gaseous AlH2(OMe) (name: dihydrido(methoxo)aluminium) was studied in B2GP-PLYP-D3(BJ)//ωB97X-D3(BJ) (remark: not checked against measurements), where its vertical ionization energy equals 10.78 eV, its adiabatic ionization energy equals 9.92 eV, its adiabatic electron affinity equals 0.04 eV and its anion vertical detachment energy equals 0.83 eV.
Within ωB97M-V//ωB97X-D3(BJ), gaseous TaI5 (name: tantalum pentaiodide) (remark: not checked against measurements; includes a large, rough spin-orbit shift) is found to have a vertical ionization energy of 8.75 eV.
Within CCSD(T)//ωB97X-D3(BJ), gaseous W(OMe) (name: methoxotungsten) (remark: not checked against measurements; a ground state's spin is unsure) is found to have a vertical ionization energy of 7.16 eV, an adiabatic ionization energy of 7.11 eV, a vertical electron affinity of 0.58 eV and an adiabatic electron affinity of 0.80 eV.
gaseous CI (name: iodomethylidyne radical) was studied in PBE0-D3(BJ)//ωB97X-D3(BJ) (remark: not checked against measurements), where its vertical ionization energy equals 8.84 eV, its vertical electron affinity equals 1.57 eV, its adiabatic electron affinity equals 1.81 eV and its anion vertical detachment energy equals 2.06 eV.